Calculated properties

Task: estimate the phonons at Γ and the response to a field (r2SCAN) result for Cu2ZnSiTeS3 [Cm].
Answer: zero-frequency dielectric constant ε(0) given to AMSET 10.2 and ħω_po 34 meV

Task: estimate the r2SCAN result for HgO [I4/mmm].
Answer: density ρ 12.54 g/cm^3, signed distance to the hull of all other phases (positive above) 163 meV atom⁻¹, atomization energy per atom 1.89 eV per atom and electronic DOS g(EF) 0.22 per eV per atom
When HgO (Pnma) is measured, the cohesive energy is 401.32 kJ/mol (298 K). When HgO (montroydite, orthorhombic, Pnma) is measured, the density is 11.1 g/cm³ (277 K).

Task: estimate the r2SCAN+rVV10 result for Ca4Se3 [Pm-3m].
Answer: net spin moment 0.00 μ_B/atom

Task: estimate the r2SCAN+rVV10 result for LaHfRh [P4/nmm].
Answer: net spin moment 0.00 μ_B/atom

Task: estimate the r2SCAN+rVV10 result for RbSeO2F [Pnma].
Answer: bulk modulus B 23 GPa

Q: What does PBEsol give for PrNdSb4 [C2/m]?
A: The f-electron excitation energy to the unoccupied bands in the Hubbard-I approximation is 4.0 eV.

Task: estimate the r2SCAN result for Ti2TcNi [Fm-3m].
Answer: shear modulus 81 GPa and modulus of elasticity in tension 213 GPa

Task: estimate the phonons alone in PBEsol, at 300 K result for ZnTi3N2 [P63/mmc].
Answer: 300 K mean free path of conduction electrons 6.9 nm

Task: estimate the r2SCAN result for VAs [Cmcm].
Answer: formation energy per atom -0.66 eV per atom

Task: estimate the r2SCAN+rVV10 result for chalcopyrite ZnSnAs2 [I-42d].
Answer: bulk modulus B 65 GPa

Q: What does r2SCAN give for a (01-12)-oriented Mg3Nb6O11 surface [P-3m1]?
A: The surface formation energy is 1.76 J m-2.

Task: estimate the Boltzmann equation in PET-MAD, on a structure that the potential relaxed and DFT didn't result for Bi2Te3 [R-3m] (temperature: 300).
Answer: Γ_4ph/Γ_total of heat-carrying modes (300 K, BTE, ML potential) 9.4 %, mean free path above which phonons carry half of the heat at 300 K (Boltzmann transport, machine-learned potential) 27.4 nm, a-axis lattice thermal conductivity at 300 K (BTE, machine-learned potential) 2.00 W/(m·K), b-axis lattice thermal conductivity at 300 K (machine-learned interatomic potential, phonon BTE) 2.00 W/(m·K) and lattice thermal conductivity along the c axis at 300 K (BTE, MLIP) 0.51 W/(m·K)
In the lab, Bi2Te3 (rhombohedral, R-3m) shows a thermal conductivity of 1.5 W/(m K) (in the basal plane, approximate value) and a thermal conductivity of 0.7 W/(m K) (along c, approximate value).

Task: estimate the Boltzmann equation in the hybrid HSE06 result for MgPdTe [F-43m] (temperature: 300).
Answer: mean relative phonon linewidth at 300 K (BTE, HSE06) 2.29 % and relative coherence contribution to the lattice thermal conductivity at 300 K (BTE, HSE06) 2.07 %

Q: What does r2SCAN+rVV10 give for MgAg6Sn [P-6m2]?
A: The atomic volume is 17.9 Å³ per atom.

Q: What does strained cells' stresses (r2SCAN+rVV10) give for Y2TeS2 [Immm]?
A: The P-wave modulus M as provided to AMSET is 85 GPa.

Task: estimate the r2SCAN result for Zr3AlO [Cmcm].
Answer: atomic volume 17.2 Å³ per atom